{"formula": "Ag2CdGeSe3Te", "sg": "Cm", "xc": "HISS", "calculated minimum vertical band gap [eV]": 1.050, "hole effective mass mh* harmonically averaged over directions [m0]": 0.281}
{"formula": "Ba4SiGe", "sg": "R-3m", "xc": "HSE06", "calculated minimum vertical band gap [eV]": 0.373}